{"formula": "Ni-Al compound NiAl", "sg": "Pm-3m", "case": "Si substituting for Al at the (112) antiphase boundary, fault vector 1/2[11-1]", "xc": "RPBE on r2SCAN geometries", "remark": "not checked against measurements", "E_seg at the site nearest the fault plane, negative for binding [eV]": -0.082, "minimum segregation energy among sites near the fault, negative if attractive [eV]": -0.146}
{"formula": "crystalline InGaZnO4 (R3m) at a substitutional Ti doping level of 3.1×10²¹/cm³ (Ga-site fraction 25%)", "case": "crystalline, Ga and Zn in distinct layers, ordered neutral dopants, lattice constants fixed at pristine r2SCAN values, SOC neglected", "xc": "LAK on r2SCAN geometries", "remark": "not checked against measurements; dopant states pin the Fermi level, so the carrier count is an estimate", "Fermi level relative to the conduction band minimum in the rigid-band model of the undoped host with the same number of electrons [eV]": 1.533, "rigid-band density of states at the Fermi level of the undoped host at the same electron concentration [per eV per cm³]": 2.4e+21}